DFT results

compound & symmetry & functional & result \\
\hline
Ga$_{3}$CuSb$_{2}$Te$_{2}$ & P-4m2 & GGA-PBEsol & lowest optical phonon at the zone centre (negative if imaginary) 45.47 cm⁻¹; mean lattice thermal conductivity at 300 K 15.41 W/(m K); lattice thermal conductivity across the c axis at 300 K 16.20 W/(m K); mean lattice thermal conductivity at 300 K with a single isotope of each element 15.76 W/(m K) \\
Ca$_{2}$SrBaI$_{8}$ & Immm & MACE-MPA-0 (machine-learned potential) & highest zone-centre vibration of the computed cell 178.0 cm⁻¹; energy of mixing from SrCaI4 and BaCaI4 in the Cmmm structure 1.245 meV/atom \\
CuLa$_{2}$Ca & R-3m & GGA-PBEsol & elastic Debye temperature 130.9 K \\
Tl2CuSbS4 & I-42m & GGA-PBEsol & formation energy -0.1 eV per atom \\